Formula	Case	Functional	Remark	E_seg relative to a substitutional site in bulk WSi2 (negative if bound) [eV]
Mo_Si substitutional defect at the (114) symmetric [1-10]-tilt grain boundary in C11b WSi2	one solute per 0.82 nm² of GB, occupying the Si site that is most compressed	r2SCAN	not checked against measurements	-1.65